With r2SCAN+rVV10, we obtain for Cs2Bi2ZnS5 (space group Pnma) a mean electron mass of 0.52 electron masses.

With r2SCAN, we obtain for Ti3PdAl2 (space group Cmmm) a net moment of 0.00 μB per atom.

Calculations on ZrSnBi (space group P4/nmm) with r2SCAN+rVV10 yield a states at the Fermi level per eV per atom of its element (Zr 4d) of 0.61, a states at the Fermi level per eV per atom of its element (Sn 5s) of 0.029, a states at the Fermi level per eV per atom of its element (Sn 5p) of 0.19, a states at the Fermi level per eV per atom of its element (Bi 6s) of 0.013 and a states at the Fermi level per eV per atom of its element (Bi 6p) of 0.29.

Calculations on V4O5F7 (space group P1) with r2SCAN+U yield a mean electron mass of 3.20 electron masses.

With HSE06, we obtain for monoclinic Sr13Si14O (space group No. 12) a calculated band gap of 0.00 eV.

Calculations on rhombohedral Ni2IrSn4 (space group No. 166) with r2SCAN yield a calculated band gap with spin-orbit coupling of 0.00 eV.

With r2SCAN+U, we obtain for monoclinic Sr2VWO6 (space group No. 12) a largest spin moment within a sphere of 1.49 μB and a best other order less best altermagnet of -14 meV per magnetic atom.

Calculations on Ca4Ga2Al (space group R-3m) with r2SCAN yield a mean Bader charge (Ca) of 1.27 e, a mean Bader charge (Ga) of -2.05 e and a mean Bader charge (Al) of -0.96 e.

Calculations on trigonal LiAgUCl6 (space group No. 163) with r2SCAN+U yield a magnetisation of 0.10 T.

Calculations on orthorhombic FrFe2S3 (space group No. 63) with r2SCAN+rVV10 shifted to the HSE06 gap yield a refractive index at long wavelengths of 2.40, an electronic permittivity of 5.74, a refractive index at 589 nm of 2.70, a birefringence at long wavelengths of 0.426, a birefringence at 589 nm of 0.620 and an onset of direct absorption at 1 per μm of 2.50 eV.

With r2SCAN+rVV10 shifted to the HSE06 gap, we obtain for chalcopyrite LiInTe2 (space group No. 122) a refractive index at long wavelengths of 2.56, an electronic permittivity of 6.56, a refractive index at 589 nm of 2.89, a birefringence at long wavelengths of 0.006, a birefringence at 589 nm of 0.029 and an onset of direct absorption at 1 per μm of 2.39 eV.

Calculations on Sb2OSe2 (space group C2/m) with HSE06 yield a calculated least direct gap of 1.53 eV, a calculated band gap with spin-orbit coupling of 1.36 eV and a calculated least direct gap with spin-orbit coupling of 1.46 eV.

With r2SCAN, we obtain for rhombohedral Ba3Sc4O9 (space group No. 148) a distance to the next valence band of 0.01 eV.

With r2SCAN, we obtain for tetragonal CaCu2SnS4 (space group No. 121) a bulk modulus of 63 GPa.

With r2SCAN, we obtain for cubic Sc3Ni2Al (space group No. 227) an electrons per atom (filled shells, Sc 3d) of 1.9, a band centre from the Fermi level (filled shells, Sc 3d) of -1.39 eV, an electrons per atom (filled shells, Ni 3d) of 8.8, a band centre from the Fermi level (filled shells, Ni 3d) of -2.03 eV, an electrons per atom (filled shells, Al 3p) of 2.7 and a band centre from the Fermi level (filled shells, Al 3p) of -2.85 eV.

Calculations on tetragonal La2CoAgGa (space group No. 123) with r2SCAN yield a net moment of 0.00 μB per atom.

With r2SCAN, we obtain for hexagonal ErPtSn (space group No. 189) a colour CIELAB (L*) of 76, a colour CIELAB (a*) of 1, a colour CIELAB (b*) of 7 and a colour CIELAB (C*) of 7.

Calculations on orthorhombic SrCaAuSi3 (space group No. 69) with r2SCAN yield a quadrupole coupling size (Ca) of 0.476 MHz and a highest NQR line (Ca) of 0.091 MHz.

Calculations on hexagonal ZrRh6Ge3P (space group No. 187) with r2SCAN yield a states at the Fermi level per eV per atom of its element (Zr 4d) of 0.86, a states at the Fermi level per eV per atom of its element (Rh 4d) of 0.48, a states at the Fermi level per eV per atom of its element (Ge 4s) of 0.036, a states at the Fermi level per eV per atom of its element (Ge 4p) of 0.17 and a states at the Fermi level per eV per atom of its element (P 3p) of 0.33.

Calculations on CsK4Cl5 (space group Immm) with HSE06 yield a calculated band gap of 6.30 eV.

With r2SCAN, we obtain for monoclinic Zr4CoRh3 (space group No. 6) a states at the Fermi level of 0.49 per eV per atom.

With r2SCAN, we obtain for shandite-type Rh3In2S2 a unscreened plasma energy of free electrons of 3.05 eV, a lowest plasmon of 14.35 eV, a plasmonic quality −ε1/ε2 at 633 nm of 0.05, a sunlight absorbed by an opaque piece of 52 %, a daylight through a 10 nm film of 33 % and a width of hyperbolic range of 0.00 eV.

With r2SCAN, we obtain for PdZr2S4 (space group Fd-3m) an electrons per atom (filled shells, Pd 4d) of 9.2, a band centre from the Fermi level (filled shells, Pd 4d) of -1.99 eV, an electrons per atom (filled shells, Zr 4d) of 2.7, an electrons per atom (filled shells, S 3p) of 4.6 and a band centre from the Fermi level (filled shells, S 3p) of -4.08 eV.

Calculations on Ca3Rh4Al12 (space group P63/mmc) with r2SCAN yield a plasma frequency of 2.20 eV, a rms Fermi velocity of 3.51 ×10⁵ m/s, a resistivity times mean free path of 39.4 ×10⁻¹⁶ Ω m², a lowest plasma frequency of 1.63 eV, a highest plasma frequency of 2.44 eV and a resistivity times mean free path along best axis of 33.6 ×10⁻¹⁶ Ω m².